DFT results

With r²SCAN, we obtain for YCu2AlGe (I4mm, #107) a bulk modulus B of 105 GPa.